With EAM (force field), we obtain for Fe7Ni3 (C2/m) a volume of 10.6 Å³/atom.

With HISS, we obtain for TiCu2Al (P4/mmm, #123) a net magnetic moment of 0.26 μB/atom.

Calculations on SiN (Pnnm) with MACE-MPA-0 (machine-learned potential) yield a volume of 12.4 Å³/atom.

With DD-RSH-CAM+SOC, we obtain for YCuSnS3 (P21/m, #11) (under biaxial strain of +1.5% in the (001) plane) a theoretical smallest direct gap of 2.402 eV.

With DFT-PBEsol, we obtain for Sc2Ga2SnO8 (C2/m, #12) a volume of 11.7 Å³/atom.

Calculations on Mn6O (P-31m, #162) with vdW-DF-cx yield a volume of 9.9 Å³/atom.

Calculations on Co2AgNi5 (P2, #3) (under biaxial strain of -0.75% in the (001) plane) with DFT-r2SCAN yield a longest distance from Ag to its first shell of neighbours of 2.573 Å and a strain normal to the (001) plane of 0.468 %.

Calculations on Pr2Zr2O5S2 (I4/mmm, #139) (under biaxial strain of +3% in the (001) plane) with DFT-r2SCAN (remark: doubtful: the run may have ended in a false, metastable or unconverged electronic or spin state) yield an energy relative to the unstrained cell of -204.2 meV/atom.

Calculations on AgBC4P4 (P-43m, #215) with HSE03 yield a mean electron effective mass of 1.95 m_e.

Calculations on AgCu2VSe4 (P-42m, #111) with MACE-MPA-0 (machine-learned potential) yield a volume of 25.1 Å³/atom.

Calculations on HfTaMo2Ge2 (P4mm, #99) with DFT (LDA) yield a density of states within about 0.2 eV of the Fermi level of 0.674 states/eV per atom.

With DFT-PBEsol, we obtain for MgGa2O4 (Pnma) a formation energy of -2.15 eV/atom.

Calculations on MoAu8 (I4/mmm, #139) with SevenNet-0 (machine-learned potential) yield a volume of 17.6 Å³/atom.

Calculations on La2NiGa10 (I4/mmm, #139) (under biaxial strain of +3% in the (100) plane) with DFT-r2SCAN yield a volume of 19.5 Å³/atom.

With SCAN, we obtain for Mg7Pb (P-6m2) a density of states within about 0.2 eV of the Fermi level of 0.432 states/eV per atom.

With DFT (LDA), we obtain for IrPt4Ag3 (P3m1, #156) a theoretical band gap of 0.00 eV.

Calculations on C9H5N (P-1, #2) with r²SCAN+D3(BJ) (remark: doubtful) yield a hole mass (harmonic mean over directions) of 3.159 m_e.

Calculations on CuZr (Cm, #8) with DFT (LDA) yield a theoretical band gap of 0.00 eV.

With DFT (LDA), we obtain for Se (C2/m, #12) (P = 8 GPa) (remark: doubtful: the k-mesh, or the interpolation on it, may be too coarse) an enthalpy relative to the R-3m structure of -4.860 meV/atom.

Calculations on RbMgBiCl6 (P312, #149) (P = 3 GPa) with PBEsol+D3(BJ) yield a theoretical smallest direct gap of 3.727 eV.

With DFT-PBEsol, we obtain for Mg3PtAu2 (P4/mmm, #123) a lattice constant a of 3.174 Å, a lattice constant c of 9.881 Å, a density of 11.04 g/cm³ and a mean distance to the nearest neighbour of 2.768 Å.

Calculations on Cu6S5Se (R3m, #160) with PET-OMAD-S (machine-learned potential) yield a lowest optical phonon at the zone centre (negative if imaginary) of 30.43 cm⁻¹.

Calculations on HgZn2Cd2STe4 (P1, #1) with DFT-PBEsol yield a volume of 29.6 Å³/atom.

Calculations on WFe2Ni (P4/mmm, #123) with DFT-r2SCAN yield a Poisson's ratio (Hill average) of 0.323, a longitudinal speed of sound in a polycrystal of 5.366 km/s, a transverse speed of sound in a polycrystal of 2.743 km/s and an elastic Debye temperature of 401.2 K.

With EV93, we obtain for Ti3Co3RuAl (C2221) a net magnetic moment of 0.25 μB/atom.

Calculations on LaLuCu2O5 (Cm) with DFT-r2SCAN yield a density of states within about 0.2 eV of the Fermi level of 0.290 states/eV per atom.

Calculations on U2IrC2 (I4/mmm, #139) with MACE-MPA-0 (machine-learned potential) (remark: without LO-TO splitting) yield a highest zone-center phonon frequency of 528 cm-1.

With DFT-PBEsol, we obtain for TlCuO2 (P63/mmc, #194) (under biaxial strain of +1.5% in the (0001) plane) an energy relative to the unstrained cell of 2.089 meV/atom and a mean in-plane stress, positive in tension of 1.685 GPa.

Calculations on TiCo2Si6 (P-3m1) (-3% biaxial strain in the (11-20) plane) with PET-OMat-S (machine-learned potential) yield an energy relative to the unstrained cell of 17.81 meV/atom and a mean in-plane stress, positive in tension of -7.000 GPa.

With WC, we obtain for Hf4MoGa (P4/mcc, #124) a density of states within about 0.4 eV of the Fermi level of 0.969 states/eV per atom.

Calculations on Zr3S4Te2 (P3m1, #156) with v2-sregTM yield a theoretical band gap of 0.00 eV.

With DFT-r2SCAN, we obtain for double perovskite MgLa2GeO6 ((0001)-plane biaxial strain: -3%, cell clamped out of plane) (remark: doubtful) a hole mass (harmonic mean over directions) of 1.695 m_e.